First-principles data

Al1 Fe2 Ga1 Rh2 Ti2 (P$\bar{4}$m2) / MACE-MPA-0 (machine-learned potential) / compression modulus: 195 GPa
SnC2Si13 (P-42m) / DFT (PBEsol) / compression modulus: 103 GPa
body-centered cubic strontium / DFT (PBEsol) / compression modulus: 13 GPa; vs expt.: Sr (Fm-3m): bulk modulus 12.1 GPa
ZnIn2GeO6 (R3) / DFT (PBEsol) / compression modulus: 149 GPa
Nb2Co3Cu (R-3m) / DFT (PBEsol) / compression modulus: 242 GPa
Ba1 La4 Y4 (I4/mmm), on the lattice of BaEu4Y4 / SevenNet-0 (machine-learned potential) / compression modulus: 25 GPa
In3Y3RhCuZn (P-62c) / MACE-MPA-0 (machine-learned potential) / compression modulus: 78 GPa
Li2 O6 Si1 Te1 (R3) / DFT (PBEsol) / compression modulus: 92 GPa